Simulation summary

(02-21) rhombohedral Ag15Sr2Na2 surface in R-3m, #166 by GGA-PBEsol => surface energy 0.85 J/m²
triclinic TiFeO3 in P-1, #2, start: r²SCAN+U by spin-polarised G₀W₀@r²SCAN+U => margin from the conduction edge up to the lowest empty d level by G0W0 from r2SCAN+U 0.00 eV
tetragonal BeMgSi2P4 in I-4, #82 by HSE => calculated least direct gap 1.97 eV
monoclinic InZnAgTe3 in Cm, #8 by r²SCAN, harmonic => top of the phonon spectrum by r2SCAN 195 cm⁻¹, lowest phonon among the waves that double the cell (negative if imaginary) by r2SCAN 25 cm⁻¹, ratio of the lowest phonon gap's upper edge to its lower (1 if there is no gap) by r2SCAN 1.05, root-mean-square displacement of In along one axis at 0 K by r2SCAN 0.0438 Å, mean frequency of In's vibrations by r2SCAN 114 cm⁻¹, mean force constant of In by r2SCAN 111 N/m